Simulation summary

Task: estimate the r2SCAN-D4/SMD//B3LYP-D4 with no outer waters result for the aqueous conversion of [Cd(HPO4)(H2O)5] (distorted octahedral, singlet, ligand bound by 1 phosphoryl O, protonated at phosphoryl O) to [Cd(HPO4)(H2O)4] (trigonal bipyramidal, singlet, ligand bound by 1 phosphoryl O, protonated at phosphoryl O) (balanced by liquid water; ligand, in any protonation state: phosphate) (remark: not checked against measurements).
Answer: ΔG° at 25 °C -0.8 kJ mol⁻¹

Q: What does ωB97M-V/SMD//B3LYP-D4 with 12 explicit outer waters and a learned potential's vibrations give for the aqueous conversion of [Mn(NO3)(OH)(H2O)4] (octahedral, sextet, ligand bound by 1 O) to [Mn(NO3)(OH)(H2O)3] (octahedral, sextet, ligand bound by 2 O) (balanced by liquid water; ligand, in any protonation state: nitrate) (remark: not checked against measurements; unsure by about 10 kJ/mol)?
A: The ΔG° at 25 °C is 18.0 kJ mol⁻¹.

Task: estimate the LC-ωPBE-D3(BJ)/SMD//B3LYP-D4 with no outer waters result for the aqueous conversion of [VF(OH)(H2O)4]⁺ (octahedral, triplet) to [VF(OH)(H2O)3]⁺ (trigonal bipyramidal, triplet) (balanced by liquid water) (remark: not checked against measurements).
Answer: ΔG° at 25 °C 15.5 kJ mol⁻¹

Task: estimate the LC-ωPBE-D3(BJ)/SMD//B3LYP-D4 with no outer waters result for the aqueous conversion of [Ce(HO2)2(H2O)5]²⁺ (distorted tricapped trigonal prismatic, singlet, ligand bound by 2 O and 2 OH, protonated at coordinated O ×2) to [Ce(HO2)2(H2O)6]²⁺ (bicapped square antiprismatic, singlet, ligand bound by 2 O and 2 OH, protonated at coordinated O ×2) (balanced by liquid water; ligand, in any protonation state: peroxide) (remark: not checked against measurements).
Answer: ΔG° at 25 °C 9.9 kJ mol⁻¹

Task: estimate the PBE0-D3(BJ)/SMD//B3LYP-D4 with no outer waters result for the aqueous conversion of [NbOF3(H2O)2] (distorted octahedral, singlet) to [NbOF3(H2O)3] (pentagonal bipyramidal, singlet) (balanced by liquid water) (remark: not checked against measurements).
Answer: ΔG° at 25 °C 31.1 kJ mol⁻¹

Task: estimate the r2SCAN-D4/SMD//B3LYP-D4 with no outer waters result for the aqueous conversion of [WO(O2)2(H2O)2] (distorted pentagonal bipyramidal, singlet, ligand bound by 4 O) to [WO(O2)2(H2O)] (pentagonal pyramidal, singlet, ligand bound by 4 O) (balanced by liquid water; ligand, in any protonation state: peroxide) (remark: not checked against measurements).
Answer: ΔG° at 25 °C 15.9 kJ mol⁻¹

Task: estimate the LC-ωPBE-D3(BJ)/SMD//B3LYP-D4 with no outer waters result for the aqueous conversion of [Ti(C6H4O2)(OH)3(H2O)]⁻ (distorted octahedral, singlet, ligand bound by 2 phenolic O) to [Ti(C6H4O2)(OH)3]⁻ (trigonal bipyramidal, singlet, ligand bound by 2 phenolic O) (balanced by liquid water; ligand, in any protonation state: catecholate) (remark: not checked against measurements).
Answer: ΔG° at 25 °C -9.8 kJ mol⁻¹

Task: estimate the ωB97M-V/SMD//B3LYP-D4 with no outer waters result for the aqueous conversion of [TeO(C2O4)(OH)3]⁻ (distorted octahedral, singlet, ligand bound by 2 carboxyl O) to [Te(C2O4)(OH)5]⁻ (octahedral, singlet, ligand bound by 1 carboxyl O) (balanced by liquid water; ligand, in any protonation state: oxalate) (remark: not checked against measurements).
Answer: ΔG° at 25 °C 14.9 kJ mol⁻¹

Task: estimate the LC-ωPBE-D3(BJ)/SMD//B3LYP-D4 with no outer waters result for the aqueous conversion of [In(H2P2O7)(H2O)5]⁺ (octahedral, singlet, ligand bound by 1 phosphoryl O, protonated at phosphoryl O ×2) to [In(H2P2O7)(H2O)4]⁺ (octahedral, singlet, ligand bound by 2 phosphoryl O, protonated at phosphoryl O ×2) (balanced by liquid water; ligand, in any protonation state: pyrophosphate) (remark: not checked against measurements).
Answer: ΔG° at 25 °C -9.0 kJ mol⁻¹

Task: estimate the ωB97M-V/SMD//B3LYP-D4 with 12 explicit outer waters and a learned potential's vibrations result for the aqueous conversion of [SnF3]⁻ (trigonal pyramidal, singlet) to [SnF3(H2O)]⁻ (seesaw, singlet) (balanced by liquid water) (remark: not checked against measurements; unsure by about 10 kJ/mol).
Answer: ΔG° at 25 °C 16.0 kJ mol⁻¹

Q: What does ωB97M-V/SMD//B3LYP-D4 with no outer waters give for the aqueous conversion of [LaCl(OH)(H2O)7]⁺ (capped square antiprismatic, singlet) to [LaCl(OH)(H2O)5]⁺ (pentagonal bipyramidal, singlet) (balanced by liquid water) (remark: not checked against measurements)?
A: The ΔG° at 25 °C is -12.7 kJ mol⁻¹.

Q: What does PBE0-D3(BJ)/SMD//B3LYP-D4 with no outer waters give for the aqueous conversion of [MoO2(OH)2(H2O)] (distorted trigonal bipyramidal, singlet) to [MoO2(OH)2(H2O)2] (octahedral, singlet) (balanced by liquid water) (remark: not checked against measurements)?
A: The ΔG° at 25 °C is 14.3 kJ mol⁻¹.

Task: estimate the ωB97M-V/SMD//B3LYP-D4 with no outer waters result for the aqueous conversion of [Hf(C2H5NO2)(OH)4(H2O)] (distorted octahedral, singlet, ligand bound by 1 carboxyl O, protonated at amine N) to [Hf(C2H4NO2)(OH)3(H2O)2] (pentagonal bipyramidal, singlet, ligand bound by 1 amine N and 1 carboxyl O) (balanced by liquid water; ligand, in any protonation state: glycinate) (remark: not checked against measurements).
Answer: ΔG° at 25 °C 1.4 kJ mol⁻¹

Q: What does LC-ωPBE-D3(BJ)/SMD//B3LYP-D4 with no outer waters give for the aqueous conversion of [Hf(NO2)(OH)3(H2O)2] (distorted octahedral, singlet, ligand bound by 1 O) to [Hf(NO2)(OH)3(H2O)] (octahedral, singlet, ligand bound by 2 O) (balanced by liquid water; ligand, in any protonation state: nitrite) (remark: not checked against measurements)?
A: The ΔG° at 25 °C is 2.5 kJ mol⁻¹.

Task: estimate the PBE0-D3(BJ)/SMD//B3LYP-D4 with no outer waters result for the aqueous conversion of [NbO(O2)2(H2O)2]⁻ (roughly pentagonal bipyramidal, singlet, ligand bound by 4 O) to [Nb(O2)2(OH)2(H2O)]⁻ (pentagonal bipyramidal, singlet, ligand bound by 4 O) (balanced by liquid water; ligand, in any protonation state: peroxide) (remark: not checked against measurements).
Answer: ΔG° at 25 °C -9.0 kJ mol⁻¹

Task: estimate the r2SCAN-D4/SMD//B3LYP-D4 with no outer waters result for the aqueous conversion of [Cd(H2PO4)(H2O)5]⁺ (octahedral, singlet, ligand bound by 1 phosphoryl O, protonated at phosphoryl O ×2) to [Cd(H2PO4)(H2O)4]⁺ (octahedral, singlet, ligand bound by 2 phosphoryl O, protonated at phosphoryl O ×2) (balanced by liquid water; ligand, in any protonation state: phosphate) (remark: not checked against measurements).
Answer: ΔG° at 25 °C 10.9 kJ mol⁻¹

Q: What does ωB97M-V/SMD//B3LYP-D4 with no outer waters give for the aqueous conversion of [Bi(H3SiO4)(H2O)7]²⁺ (dodecahedral, singlet, ligand bound by 1 O, protonated at O ×3) to [Bi(H3SiO4)(H2O)5]²⁺ (pentagonal pyramidal, singlet, ligand bound by 1 O, protonated at O ×3) (balanced by liquid water; ligand, in any protonation state: silicate) (remark: not checked against measurements)?
A: The ΔG° at 25 °C is -6.6 kJ mol⁻¹.

Task: estimate the r2SCAN-D4/SMD//B3LYP-D4 with no outer waters result for the aqueous conversion of [TiO(NH3)(H2O)4]²⁺ (octahedral, singlet) to [TiO(NH3)(H2O)5]²⁺ (pentagonal bipyramidal, singlet) (balanced by liquid water) (remark: not checked against measurements).
Answer: ΔG° at 25 °C 23.4 kJ mol⁻¹

Q: What does ωB97M-V/SMD//B3LYP-D4 with no outer waters give for the aqueous conversion of [Ti(C4H3O5)(OH)(H2O)2] (distorted octahedral, singlet, ligand bound by 1 alcohol O and 2 carboxyl O) to [Ti(C4H4O5)(OH)2(H2O)] (trigonal bipyramidal, singlet, ligand bound by 1 alcohol O and 1 carboxyl O, protonated at carboxyl O) (balanced by liquid water; ligand, in any protonation state: L-malate) (remark: not checked against measurements)?
A: The ΔG° at 25 °C is 11.4 kJ mol⁻¹.

Q: What does ωB97M-V/SMD//B3LYP-D4 with 12 explicit outer waters and a learned potential's vibrations give for the aqueous conversion of [CaCl(H2O)6]⁺ (pentagonal bipyramidal, singlet) to [CaCl(H2O)7]⁺ (square antiprismatic, singlet) (balanced by liquid water) (remark: not checked against measurements; unsure by about 10 kJ/mol)?
A: The ΔG° at 25 °C is 0.0 kJ mol⁻¹.

Q: What does PBE0-D3(BJ)/SMD//B3LYP-D4 with no outer waters give for the aqueous conversion of [VOCl(H2O)4]⁺ (distorted octahedral, doublet) to [VOCl(H2O)3]⁺ (square pyramidal, doublet) (balanced by liquid water) (remark: not checked against measurements)?
A: The ΔG° at 25 °C is 8.4 kJ mol⁻¹.

Task: estimate the LC-ωPBE-D3(BJ)/SMD//B3LYP-D4 with no outer waters result for the aqueous conversion of [La(NH2OH)(H2O)7]³⁺ (dodecahedral, singlet, ligand bound by 1 O on N, protonated at amine N) to [La(NH2OH)(H2O)8]³⁺ (capped square antiprismatic, singlet, ligand bound by 1 O on NH, protonated at coordinated O on N) (balanced by liquid water; ligand, in any protonation state: hydroxylamine) (remark: not checked against measurements).
Answer: ΔG° at 25 °C 6.2 kJ mol⁻¹

Task: estimate the PBE0-D3(BJ)/SMD//B3LYP-D4 with no outer waters result for the aqueous conversion of [La(HO2)(OH)(H2O)6]⁺ (distorted capped square antiprismatic, singlet, ligand bound by 1 O and 1 OH, protonated at coordinated O) to [La(HO2)(OH)(H2O)5]⁺ (square antiprismatic, singlet, ligand bound by 1 O and 1 OH, protonated at coordinated O) (balanced by liquid water; ligand, in any protonation state: peroxide) (remark: not checked against measurements).
Answer: ΔG° at 25 °C -7.1 kJ mol⁻¹

Q: What does ωB97M-V/SMD//B3LYP-D4 with no outer waters give for the aqueous conversion of [Ta(HCO3)(OH)4(H2O)] (distorted octahedral, singlet, ligand bound by 1 O, protonated at O) to [Ta(CO3)(OH)3(H2O)] (octahedral, singlet, ligand bound by 2 O) (balanced by liquid water; ligand, in any protonation state: carbonate) (remark: not checked against measurements)?
A: The ΔG° at 25 °C is -7.3 kJ mol⁻¹.